With EAM (force field), we obtain for rhombohedral PtCo4Ti3 (R-3m) an elastic constant C11 of 230.5 GPa, an elastic constant C12 of 117.7 GPa, an elastic constant C13 of 85.29 GPa, an elastic constant C33 of 254.5 GPa and an elastic constant C44 of 22.95 GPa. With EAM (force field), we obtain for trigonal Cu4Pt3Ta3 (P3m1) an elastic constant C11 of 211.4 GPa, an elastic constant C12 of 228.1 GPa, an elastic constant C13 of 96.93 GPa, an elastic constant C33 of 227.4 GPa and an elastic constant C44 of 25.26 GPa. Calculations on rhombohedral PtIrSr2 (R3m) with PET-OMat-S (machine-learned potential) yield an elastic constant C11 of 105.0 GPa, an elastic constant C12 of 44.96 GPa, an elastic constant C13 of -0.09 GPa, an elastic constant C33 of -0.44 GPa and an elastic constant C44 of -0.04 GPa. Calculations on PdAuCu3In (P3m1) with PET-OMat-S (machine-learned potential) yield an elastic constant C11 of 185.6 GPa, an elastic constant C12 of 105.6 GPa, an elastic constant C13 of 79.53 GPa, an elastic constant C33 of 207.6 GPa and an elastic constant C44 of 17.18 GPa. Calculations on cubic NbSTe (F-43m) with HSE06 (remark: doubtful: the cell is unstable against strain in DFT) yield an elastic constant C11 of -19.61 GPa, an elastic constant C12 of 78.07 GPa and an elastic constant C44 of -67.60 GPa. Calculations on CsBrF2 (P63/mmc) (on the lattice of CsIF2) with PBEsol yield an elastic constant C11 of 14.98 GPa, an elastic constant C12 of 7.63 GPa, an elastic constant C13 of 7.93 GPa, an elastic constant C33 of 16.51 GPa and an elastic constant C44 of 0.05 GPa. With PET-OMat-S (machine-learned potential), we obtain for tetragonal WLi2NaO4 (I-42m) an elastic constant C11 of 129.1 GPa, an elastic constant C12 of 28.00 GPa, an elastic constant C13 of 36.22 GPa, an elastic constant C33 of 41.99 GPa and an elastic constant C44 of 29.19 GPa. Calculations on tetragonal Sc2Pb2O5 (P4/mmm) with SevenNet-0 (machine-learned potential) yield an elastic constant C11 of 108.5 GPa, an elastic constant C12 of 196.8 GPa, an elastic constant C13 of 73.59 GPa, an elastic constant C33 of 136.3 GPa and an elastic constant C44 of 30.86 GPa. With SevenNet-0 (machine-learned potential), we obtain for rhombohedral Sn6PdCo (R-3) (same cell size and shape as CoCuSn6) an elastic constant C11 of 86.06 GPa, an elastic constant C12 of 69.79 GPa, an elastic constant C13 of 60.17 GPa, an elastic constant C33 of 78.60 GPa and an elastic constant C44 of 0.75 GPa. With BEEF-vdW, we obtain for cubic PtBr2 (Pa-3) (remark: doubtful: the cell is unstable against strain in DFT) an elastic constant C11 of -321.4 GPa, an elastic constant C12 of 257.6 GPa and an elastic constant C44 of -2.04 GPa. With PBEsol, we obtain for cubic Rh3Ru5 (Im-3m) (remark: doubtful: the cell is unstable against strain in DFT) an elastic constant C11 of 46.03 GPa, an elastic constant C12 of 411.4 GPa and an elastic constant C44 of 181.7 GPa. With HISS, we obtain for tetragonal CuMo2Al3 (P4/mmm) (same cell size and shape as Ti3Mo2Cu) (remark: doubtful) an elastic constant C11 of 181.5 GPa, an elastic constant C12 of 73.47 GPa and an elastic constant C13 of 90.25 GPa.